Simulation summary

Formula, Symmetry, Case, Functional, Remark, Result
Hg3STe2(100), Cmc2_1, t_film = 20.0 Å, vdW-DF-cx, -, valence band maximum below the vacuum level 5.1 eV
Pb4Sn3S5Se2, Cm, "neutral lead on the tin site (Pb_{Sn}) (site 1 of 3), 42-atom host supercell, chemical potentials taken from the elemental phases", rev-vdW-DF2, doubtful: it includes the strain energy of another functional's geometry, E_form -0.1 eV
NiAs-type NbS(11-20), -, t_film = 9.8 Å, SG4, -, work function Φ 3.9 eV
Y5Sc3As8, R-3m, -, r2SCAN, -, a-axis lattice constant 8.069 Å; unit-cell parameter c 19.73 Å